DFT results

LAK on r2SCAN geometries run on a-InGaZnO4 obtained at a quenching rate of 270 K ps⁻¹, O atom (bonded to 2 In, 1 Ga and 1 Zn at 1.92 to 2.37 Å), defect-free, melt-quenched sample 8 (remark: such values missed their lab check; a learned potential made the glass; the sign means little, as η is near 1) finished: ¹⁷O quadrupolar coupling constant C_Q = 2.31 MHz
LAK on r2SCAN geometries run on amorphous 3:1:2 indium-gallium-zinc oxide, O atom (neighbours In at 2.12 Å (which has 4 O), In at 2.17 Å (5 O), Zn at 2.18 Å (4 O), In at 2.22 Å (5 O); 2.54 Å from the defect) at interstitial H (charge -1; as H on metal; nearest metals Zn at 1.8 Å, In at 1.8 Å, Ga at 2.3 Å, Zn at 2.6 Å and In at 3.5 Å) (remark: such values missed their lab check; a learned potential made the glass; usually not the lowest form at this charge) finished: ¹⁷O quadrupolar coupling constant C_Q = -2.80 MHz, asymmetry η_Q of the quadrupole coupling tensor = 0.21
r2SCAN run on amorphous indium zinc oxide with an atomic In:Zn ratio of 1:2, O atom (bonded to 2 In and 2 Zn; 2.89 Å from the defect) at interstitial H (charge -1; as a hydroxyl; nearest metals Zn at 2.5 Å, Zn at 2.5 Å, Zn at 2.7 Å, In at 2.9 Å and Zn at 3.1 Å) (remark: such values missed their lab check; a learned potential made the glass; it may ionize in a larger cell; metals trap two of the electrons, and in HSE06 such forms are almost never as stable as charge +1; includes a lasting rearrangement of the glass) finished: ¹⁷O quadrupolar coupling constant C_Q = -0.62 MHz, asymmetry η_Q of the quadrupole coupling tensor = 0.05
r2SCAN run on amorphous indium zinc oxide with an atomic In:Zn ratio of 5:1, O atom (bonded to 3 In and 1 Zn; 2.80 Å from the defect) at an O vacancy holding one H (charge +1; as H on metal; the missing O was bonded to 1 In and 2 Zn; nearest metals In at 1.8 Å, Zn at 2.1 Å, Zn at 2.7 Å, In at 3.6 Å and In at 3.6 Å) (remark: such values missed their lab check; a learned potential made the glass) finished: ¹⁷O quadrupolar coupling constant C_Q = -1.84 MHz, asymmetry η_Q of the quadrupole coupling tensor = 0.48
r2SCAN run on amorphous 1:3:2 indium-gallium-zinc oxide, O atom (bonded to 1 In and 2 Ga; to 2 In and 2 Ga without the defect; 2.60 Å from the defect) at an O vacancy holding one H (charge +1; as H on metal; the missing O was bonded to 2 In, 1 Ga and 1 Zn; nearest metals In at 2.1 Å, In at 2.2 Å, Ga at 2.2 Å, Zn at 2.6 Å and Zn at 3.6 Å) (remark: such values missed their lab check; a learned potential made the glass) finished: ¹⁷O quadrupolar coupling constant C_Q = 5.59 MHz, asymmetry η_Q of the quadrupole coupling tensor = 0.05
LAK on r2SCAN geometries run on amorphous indium gallium oxide with an atomic In:Ga ratio of 1:2, O atom (bonded to 2 In and 1 Ga; 2.54 Å from the defect) at interstitial H (charge -1; as H on metal; nearest metals In at 1.8 Å, In at 2.0 Å, Ga at 2.8 Å, In at 3.0 Å and In at 3.6 Å) (remark: such values missed their lab check; a learned potential made the glass; usually not the lowest form at this charge; includes a lasting rearrangement of the glass) finished: ¹⁷O quadrupolar coupling constant C_Q = -3.36 MHz
HSE06 on r2SCAN geometries run on amorphous In-Ga-Zn oxide (In:Ga:Zn = 3:1:1), O atom (bonded to 2 In and 1 Ga at 1.86 to 2.08 Å), defect-free, quenched sample 1 (remark: such values missed their lab check; a learned potential made the glass) finished: ¹⁷O quadrupolar coupling constant C_Q = 5.70 MHz
HSE06 on r2SCAN geometries run on amorphous 4:2:3 indium-gallium-zinc oxide, O atom (bonded to 3 In and 1 Zn; 3.50 Å from the defect) at interstitial H (charge -1; as H on metal; nearest metals In at 1.8 Å, Zn at 2.3 Å, In at 2.8 Å, Zn at 3.0 Å and Zn at 3.1 Å) (remark: such values missed their lab check; a learned potential made the glass; usually not the lowest form at this charge; the sign means little, as η is near 1) finished: ¹⁷O quadrupolar coupling constant C_Q = -3.07 MHz
r2SCAN run on amorphous 4:1:1 indium-gallium-zinc oxide, O atom (bonded to 3 In at 2.07 to 2.11 Å), defect-free, melt-quenched sample 1 (remark: such values missed their lab check; a learned potential made the glass) finished: ¹⁷O quadrupolar coupling constant C_Q = 5.06 MHz, asymmetry η_Q of the quadrupole coupling tensor = 0.29
LAK on r2SCAN geometries run on amorphous 10:1:1 indium-gallium-zinc oxide, O atom (bonded to 3 In and 1 Zn at 2.13 to 2.24 Å), defect-free, melt-quenched sample 2 (remark: such values missed their lab check; a learned potential made the glass) finished: ¹⁷O quadrupolar coupling constant C_Q = 1.37 MHz
r2SCAN run on amorphous 1:1:2 indium-gallium-zinc oxide, O atom (bonded to 1 In, 1 Ga and 2 Zn; 3.72 Å from the defect) at interstitial H (charge +1; as a hydroxyl; nearest metals Ga at 2.4 Å, Zn at 2.5 Å, Ga at 3.2 Å, In at 3.3 Å and In at 3.6 Å) (remark: such values missed their lab check; a learned potential made the glass) finished: ¹⁷O quadrupolar coupling constant C_Q = -2.94 MHz, asymmetry η_Q of the quadrupole coupling tensor = 0.81
r2SCAN with semicore states run on amorphous 5:1:6 indium-gallium-zinc oxide, O atom (bonded to 2 In and 2 Zn at 1.98 to 2.27 Å), defect-free, melt-quenched sample 3 (remark: such values missed their lab check; a learned potential made the glass; the sign means little, as η is near 1) finished: ¹⁷O quadrupolar coupling constant C_Q = 2.66 MHz
LAK on r2SCAN geometries run on amorphous 2:2:1 indium-gallium-zinc oxide, O atom (neighbours Ga at 1.91 Å (which has 4 O), Ga at 1.96 Å (5 O), Zn at 1.96 Å (5 O), Zn at 2.23 Å (3 O); 3.18 Å from the defect) at interstitial H (charge -1; as H on metal; nearest metals Zn at 1.6 Å, In at 2.0 Å, In at 3.3 Å, Ga at 3.4 Å and In at 3.6 Å) (remark: such values missed their lab check; a learned potential made the glass; usually not the lowest form at this charge; includes a lasting rearrangement of the glass) finished: ¹⁷O quadrupolar coupling constant C_Q = 1.59 MHz, asymmetry η_Q of the quadrupole coupling tensor = 0.68
LAK on r2SCAN geometries run on amorphous 2:1:2 indium-gallium-zinc oxide, O atom (bonded to 2 In, 1 Ga and 1 Zn; 2.75 Å from the defect) at an O vacancy (charge 0; the missing O was bonded to 1 In and 2 Ga; nearest metals Ga at 1.6 Å, Ga at 1.6 Å, In at 2.7 Å, Ga at 3.2 Å and Zn at 3.3 Å) (remark: such values missed their lab check; a learned potential made the glass) finished: ¹⁷O quadrupolar coupling constant C_Q = -1.81 MHz
r2SCAN with semicore states run on amorphous gallium zinc oxide with an atomic Ga:Zn ratio of 1:1, O atom (bonded to 1 Ga and 3 Zn at 1.84 to 2.03 Å), defect-free, melt-quenched sample 1 (remark: such values missed their lab check; a learned potential made the glass) finished: ¹⁷O quadrupolar coupling constant C_Q = 1.85 MHz
r2SCAN run on amorphous gallium zinc oxide with an atomic Ga:Zn ratio of 5:1, O atom (bonded to 3 Ga; 3.37 Å from the defect) at interstitial H (charge +1; as a hydroxyl; nearest metals Ga at 2.5 Å, Ga at 2.5 Å, Zn at 2.5 Å, Zn at 2.5 Å and Ga at 2.6 Å) (remark: such values missed their lab check; a learned potential made the glass; includes a lasting rearrangement of the glass) finished: ¹⁷O quadrupolar coupling constant C_Q = 3.17 MHz, asymmetry η_Q of the quadrupole coupling tensor = 0.61
r2SCAN with semicore states run on amorphous 1:1:4 indium-gallium-zinc oxide, O atom (bonded to 1 In and 3 Zn at 1.88 to 2.13 Å), defect-free, melt-quenched sample 4 (remark: such values missed their lab check; a learned potential made the glass) finished: ¹⁷O quadrupolar coupling constant C_Q = -1.89 MHz
LAK on r2SCAN geometries run on amorphous indium gallium oxide with an atomic In:Ga ratio of 1:1, O atom (bonded to 1 In and 3 Ga at 1.89 to 2.20 Å), defect-free, melt-quenched sample 3 (remark: such values missed their lab check; a learned potential made the glass; the sign means little, as η is near 1) finished: ¹⁷O quadrupolar coupling constant C_Q = -2.03 MHz
HSE06 on r2SCAN geometries run on amorphous 2:1:1 indium-gallium-zinc oxide, O atom (bonded to 2 In, 1 Ga and 1 Zn; 3.22 Å from the defect) at interstitial H (charge -1; as H on metal; nearest metals Zn at 1.7 Å, In at 2.0 Å, Ga at 2.7 Å, In at 3.2 Å and In at 3.3 Å) (remark: such values missed their lab check; a learned potential made the glass; usually not the lowest form at this charge) finished: ¹⁷O quadrupolar coupling constant C_Q = -3.92 MHz
LAK on r2SCAN geometries run on amorphous gallium zinc oxide with an atomic Ga:Zn ratio of 1:5, O atom (bonded to 1 Ga and 2 Zn; 3.58 Å from the defect) at an O vacancy holding one H (charge +1; as H on metal; the missing O was bonded to 2 Ga and 1 Zn; nearest metals Ga at 1.7 Å, Zn at 1.8 Å, Ga at 3.0 Å, Zn at 3.5 Å and Zn at 3.5 Å) (remark: such values missed their lab check; a learned potential made the glass; includes a lasting rearrangement of the glass) finished: ¹⁷O quadrupolar coupling constant C_Q = 4.03 MHz
r2SCAN with semicore states run on amorphous indium zinc oxide with an atomic In:Zn ratio of 1:5, O atom (bonded to 4 Zn at 1.92 to 2.03 Å), defect-free, melt-quenched sample 2 (remark: such values missed their lab check; a learned potential made the glass) finished: ¹⁷O quadrupolar coupling constant C_Q = -2.24 MHz
HSE06 on r2SCAN geometries run on amorphous indium gallium oxide with an atomic In:Ga ratio of 3:1, O atom (bonded to 3 In and 1 Ga; 3.83 Å from the defect) at interstitial H (charge +1; as a hydroxyl; nearest metals In at 2.8 Å, Ga at 2.9 Å, In at 2.9 Å, In at 3.1 Å and In at 3.1 Å) (remark: such values missed their lab check; a learned potential made the glass; includes a lasting rearrangement of the glass) finished: ¹⁷O quadrupolar coupling constant C_Q = -2.36 MHz
r2SCAN run on amorphous Ga2O3, O atom (bonded to 3 Ga; 3.08 Å from the defect) at an O vacancy holding one H (charge +1; as H on metal; the missing O was bonded to 4 Ga; nearest metals Ga at 1.8 Å, Ga at 2.1 Å, Ga at 2.2 Å, Ga at 2.3 Å and Ga at 3.4 Å) (remark: such values missed their lab check; a learned potential made the glass) finished: ¹⁷O quadrupolar coupling constant C_Q = 5.72 MHz, asymmetry η_Q of the quadrupole coupling tensor = 0.55
HSE06 on r2SCAN geometries run on amorphous indium zinc oxide with an atomic In:Zn ratio of 1:1, O atom (bonded to 2 In and 2 Zn; 2.84 Å from the defect) at interstitial H (charge -1; as H on metal; nearest metals Zn at 1.8 Å, In at 1.9 Å, Zn at 2.0 Å, Zn at 3.0 Å and In at 3.1 Å) (remark: such values missed their lab check; a learned potential made the glass; it may ionize in a larger cell; usually not the lowest form at this charge) finished: ¹⁷O quadrupolar coupling constant C_Q = 2.58 MHz